{"formula": "tungsten molybdenum chromium carbide (WMoCrC3)", "sg": "P3m1", "case": "neutral Cr-site vacancy, 24-atom host supercell, chemical potentials taken from the elemental phases", "xc": "BEEF-vdW", "remark": "doubtful: it includes the strain energy of another functional's geometry", "formation energy [eV]": 5.30}
{"formula": "CrRh4Ga3 intermetallic", "sg": "R-3m", "case": "neutral Rh-on-Ga antisite defect (8-fold site), 32-atom host supercell, chemical potentials taken from the elemental phases", "xc": "r2SCAN+rVV10", "formation energy [eV]": 2.33}
{"formula": "Rh2CoAl4", "sg": "P4/mmm", "case": "neutral Al-on-Co antisite, 28-atom cell, from the pure elements", "xc": "r²SCAN", "formation energy [eV]": 0.90}
{"formula": "LaIr3Pt2 intermetallic", "sg": "P6/mmm", "case": "neutral La-site vacancy, 36-atom host supercell, chemical potentials taken from the elemental phases", "xc": "rev-vdW-DF2", "remark": "doubtful: it includes the strain energy of another functional's geometry", "formation energy [eV]": 6.89}